Computed values

Nb-Mo-Ga compound Nb$_{6}$Mo$_{5}$Ga (Immm) | r2SCAN | nearest-neighbour Nb–Mo distance 2.75 Å | nearest-neighbour Nb–Ga distance 2.81 Å
NH$_{4}$V$_{3}$O$_{8}$ (P2$_{1}$/m) | r²SCAN+rVV10 | nearest-neighbour N–H distance 1.02 Å | nearest-neighbour V–O distance 1.59 Å | nearest-neighbour H–O distance 1.76 Å
strontium copper silicide (Sr$_{4}$Cu$_{3}$Si) (Pmm2) | r2SCAN | nearest-neighbour Cu–Si distance 2.39 Å | Cu–Cu nearest-neighbor distance 2.45 Å | nearest-neighbour Sr–Cu distance 3.06 Å | nearest-neighbour Sr–Si distance 3.15 Å
Sc-Mg-Al compound Sc$_{6}$MgAl$_{3}$ (P2$_{1}$/m) | r2SCAN | nearest-neighbour Sc–Al distance 2.91 Å | nearest-neighbour Sc–Mg distance 2.97 Å | Sc–Sc nearest-neighbor distance 3.00 Å
Fe-Ni-Pt compound Fe$_{6}$Ni$_{2}$Pt (C2/m) | r2SCAN | nearest-neighbour Fe–Ni distance 2.44 Å | Fe–Fe nearest-neighbor distance 2.48 Å | nearest-neighbour Fe–Pt distance 2.55 Å
La$_{3}$SbP$_{2}$ (Immm) | r²SCAN+rVV10 | nearest-neighbour La–P distance 3.00 Å | nearest-neighbour La–Sb distance 3.12 Å
cesium calcium chloride (Cs$_{4}$CaCl$_{6}$) (R$\bar{3}$c) | r²SCAN+rVV10 | nearest-neighbour Ca–Cl distance 2.75 Å | nearest-neighbour Cs–Cl distance 3.38 Å
Ca-Ir-Al compound CaIr$_{2}$Al$_{9}$ (I4$_{1}$/amd) | r2SCAN | nearest-neighbour Ir–Al distance 2.59 Å | nearest-neighbour Ca–Al distance 3.29 Å
Y5RuRh2 (Pbam) | r2SCAN | nearest-neighbour Y–Ru distance 2.71 Å | nearest-neighbour Y–Rh distance 2.89 Å
cesium magnesium hydride (CsMgH$_{3}$) (Pmmn) | r2SCAN | nearest-neighbour Mg–H distance 1.86 Å | nearest-neighbour Cs–H distance 3.09 Å
HfPd7 (I4/mmm) | r2SCAN | nearest-neighbour Hf–Pd distance 2.78 Å | Pd–Pd nearest-neighbor distance 2.78 Å
lanthanum magnesium antimonide (LaMg$_{2}$Sb$_{2}$) (Cmcm) | r²SCAN+rVV10 | nearest-neighbour Mg–Sb distance 2.96 Å | Sb–Sb nearest-neighbor distance 3.11 Å | nearest-neighbour La–Sb distance 3.33 Å